Computed values

When NbMoPt4Si6 (Pm) is calculated with MACE-MPA-0 (machine-learned potential), the mean atomic volume is 15.0 Å^3/atom.
We ran HSE06@PBE on Al3PAs2 (Cmc21) (+3% uniaxial strain along [010]) and found that its computed Eg (direct) is 2.377 eV.
When YScO3 (P2/m) is calculated with HSEsol, the computed Eg (direct) is 5.446 eV.
We ran HSE06@PBE on ordered Sn0.25Si0.25Ge0.5 (I-42d) and found that its computed Eg (direct) is 1.034 eV.
We ran PET-OMAD-S+D3(BJ) (machine-learned potential) on Cs2Pt3S2Se2 (Fmm2) and found that its G_Hill is 11.17 GPa, its Hill-averaged Young's modulus is 29.76 GPa, its Poisson's ratio (Voigt–Reuss–Hill average) is 0.332, its speed of sound (longitudinal, polycrystalline) is 2.368 km s⁻¹, its polycrystalline transverse sound velocity is 1.188 km s⁻¹ and its Debye temperature from elastic constants is 135.6 K.
We ran PBEsol+D3(BJ) on CuPt-ordered GaP0.5As0.5 (R3m) (remark: without LO-TO splitting) and found that its maximum zone-center phonon frequency (no LO-TO splitting) is 366 cm^-1.
We ran B3LYP on zincblende ScN and found that its computed Eg (direct) is 4.080 eV. Experiment gives ScN (rock-salt, Fm-3m) a smallest direct gap of 2.1 eV.
When CaN2 (I4/mmm) is calculated with DFT (PBEsol) (remark: without LO-TO splitting), the maximum zone-center phonon frequency (no LO-TO splitting) is 1559 cm^-1.
We ran MACE-MPA-0 (machine-learned potential) on CrMoN2 (P-3m1) (+2% biaxial strain in the (0001) plane) and found that its energy difference ΔE with respect to the unstrained lattice is 14.10 meV/atom and its mean in-plane stress σ∥ (positive = tensile) is 11.39 GPa.
We ran DFT (PBEsol) on rock-salt ScC (Fm-3m) and found that its mean atomic volume is 12.5 Å^3/atom.
We ran PBE+D3(BJ) on GaSb3Se3Te3 (P3m1) and found that its formation energy per atom is -0.23 eV/atom.
When a 2D sheet of NiO (+2% biaxial strain in its plane) is calculated with MS2, the net magnetic moment μ is 0.65 Bohr magnetons per atom.